* BrCd3Cl2Sb in Pm, monoclinic: MACE-MPA-0 (machine-learned potential) ΔEf -0.7 eV/atom
* HfNbSe6Ti in R3, rhombohedral: rev-vdW-DF2 ΔEf -1.1 eV/atom
* C2HfSc3Sn2 in P3m1, trigonal: mBEEF ΔEf -0.8 eV/atom
* Ge3Pb2Si in Cm, monoclinic: HSE06 (remark: doubtful: it includes the strain energy of another functional's geometry) ΔEf 0.2 eV/atom
* RbTlI2 in R3m: PET-MAD-S 1.6 (machine-learned potential) ΔEf -1.4 eV/atom
* TaMnIrAl in F-43m: LDA ΔEf -0.6 eV/atom
* Cr5W3 in P4/mmm, tetragonal: HSE06 ΔEf 0.7 eV/atom
* LiLuSTe in R-3m, rhombohedral: PET-OMat-S (machine-learned potential) ΔEf -1.5 eV/atom